First-principles data

- amorphous In-Ga-Zn oxide (In:Ga:Zn = 2:1:1), O atom (bonded to 2 In, 1 Ga and 1 Zn; 3.46 Å from the defect) at an O vacancy (charge +2; the missing O was bonded to 1 In, 1 Ga and 1 Zn; nearest metals Ga at 2.1 Å, Zn at 2.1 Å, In at 2.3 Å, In at 3.7 Å and In at 3.8 Å): r2SCAN (remark: not checked against measurements; a learned potential made the glass; without the cell's charged background, about 0.2 eV higher per unit of positive charge; with the core hole its sign may differ) initial-state oxygen 1s core-electron binding energy minus its mean value in the film without defects 0.07 eV, initial-state O 1s core-level binding energy shift relative to the same atom in the defect-free structure 0.30 eV
- gaseous GeMe3(O2CH), name: (formato)trimethylgermane: ωB97X-D3(BJ) zero-point vibrational energy (ZPVE) 3.667 eV
- a-SiOₓ (x = 1.5, Si44O66 model), reaction Si-Si + H2O → Si-OH + H-Si of one molecule with one Si-Si bond, representative site, bond length 2.31 Å, first shell of attacked Si: 1 O + 3 Si, first shell of leaving Si: 3 O + 1 Si at 105°, 111°, 116° to the bond: PBE0-D3(BJ) on r²SCAN+rVV10 geometries (remark: barely checked against measurements; the glass is a bond-switching model; other bonds change too; probably about 0.2 eV too low, to judge by coupled cluster on molecules) energy of the transition state with respect to the separated reactants (free molecule and glass) 2.05 eV, activation barrier ΔE‡ referenced to the molecule's most stable precursor state at the bond 2.59 eV
- perovskite cell of 8 SrTiO3 units with 4 of its strontium atoms replaced by barium, one quasi-random cell, (001) film at +3% biaxial strain, space group Ama2: HSE06 on r²SCAN+rVV10 geometries (remark: not checked against measurements; for one orientation of the dopants) calculated band gap 3.86 eV
- Si–Cl bond cleavage in SiCl3-Cl by H2O in aqueous solution, associative pathway in pure water, 3 extra explicit H2O: DLPNO-CCSD(T)/CBS//B3LYP-D4 plus ωB97M-V/SMD solvation (remark: this method missed its lab check; the change with temperature is unreliable) common logarithm of the transition-state theory (TST) rate per bond per second in pure water at 80 °C 4.1, common logarithm of the transition-state theory (TST) rate per bond per second in pure water at 160 °C 4.4
- aqueous cleavage of the Si-N bond of Si(OSi(OH)3)(OH)2-NHSiH3 (a cluster model of nitride with silica on it) by HF with H3O⁺, 3 extra explicit H2O, [preassociated etchant] = 1 M, associative mechanism: LC-ωPBE-D3(BJ)/SMD//B3LYP-D4 (remark: this method missed its lab check; ωB97M-V's Si-N barriers are far below those from measured etch rates) overall free-energy barrier ΔG‡ (25 °C, largest climb from the reactants or any earlier minimum) 33.5 kJ/mol, base-10 logarithm of the per-bond Eyring rate in s⁻¹ at 25 °C and a pre-associated etchant concentration of 1 mol L⁻¹ 6.9
- gaseous CrF5⁺, singlet, in loosely held pieces, cation of: chromium pentafluoride: ωB97X-D3(BJ) (remark: a ground state's spin is unsure) minimum Cr-F distance 1.634 angstrom
- complex formed between SiCl3(CH2CH2CH3) and Si(OCH3)(OSiH3)3 before they react in the gas phase to yield Si(OSiH3)3(OSiCl2(CH2CH2CH3)) and CH3Cl, singlet; second reactant: a molecular model of a methoxy group; surface modeled: silica: r²SCAN-D4//ωB97X-D3(BJ) (remark: not checked against measurements) ΔH_298 with respect to the isolated reactants -22.1 kJ/mol
- wurtzite Al0.75Sc0.25N with Ga on 16.7% of the cation sites, (0001) film at +3% biaxial strain, one quasi-random Al28Sc12Ga8N48 cell, uniform polarization reversal through the layered hexagonal structure: LDA (remark: not checked against measurements) energy barrier for polarization reversal 116.9 meV per formula unit, energy of the polarization-reversed state with respect to the starting state, for a fixed dopant arrangement 3.9 meV per formula unit
- amorphous InGaZnO4, O atom (of a hydroxyl; neighbours Ga at 1.87 Å (which has 5 O), In at 2.09 Å (6 O); H at 0.995 Å; 1.0 Å from the defect) at an O vacancy holding two H (charge +2; as one H on metal and a hydroxyl; the missing O was bonded to 2 In, 1 Ga and 1 Zn; nearest metals In at 2.0 Å, Zn at 2.1 Å, Ga at 2.3 Å, In at 2.8 Å and Zn at 3.2 Å): r²SCAN ΔSCF (remark: a learned potential made the glass; without the cell's charged background, about 0.2 eV higher per unit of positive charge) ΔE_B(O 1s) with respect to the pristine-film O average 1.55 eV
- N(CH3)2 on Al-terminated Al3Ti(110): rev-vdW-DF2 (remark: this method missed its lab check) formation energy relative to CH4(g), NH3(g) and H2(g) 0.75 eV
- native copper oxide modeled as Cu2O(100) with 5.6 bridging OH nm⁻², reaction O-H* + WCl5 → O-WCl4* + HCl, 1.43 nm² surface unit cell: rev-vdW-DF2//r²SCAN+rVV10 (remark: r2SCAN+rVV10 missed its lab check on barriers; a lower, reacted state exists; an electron probably moves on adsorption; includes a rearrangement of the surface) activation energy E_a referenced to the adsorbed state 0.39 eV
- Σ5 (001) twist grain boundary in fcc Ag: RPBE (remark: not checked against measurements) W_sep 0.88 J m⁻²
- CuAu-ordered GaAlAs2 in P-4m2, Ag on Ga's site, an ordered alloy: DD-RSH-CAM (remark: a charge may not be stable) maximum stable charge state, q_max 1 e
- Mo(NH2)(CO)* dissociation to Mo(NH2)* + CO* on β-Mo2N(001) (Mo/N termination): harmonic transition-state theory on RPBE//rev-vdW-DF2 (remark: a lower minimum than the products' lies just after the saddle) log10 of the reverse rate constant in s⁻¹ at 300 °C, per site at unit coverages 12.2
- gas-phase dissociation AlMe2(NMe3)⁺ → AlMe(NMe3)⁺ + CH3: ωB97M-V//ωB97X-D3(BJ) (remark: not checked against measurements) D(0 K) 3.75 eV